Calculated properties

Fe2CoAu(110) slab (Pmmm), 6.5 Å thick; PBE; work function: 4.74 eV
rock salt silver monochloride (Fm-3m); PBEsol; calculated band gap Eg: 0.72 eV [lab value: band gap 3.2 eV (298 K)]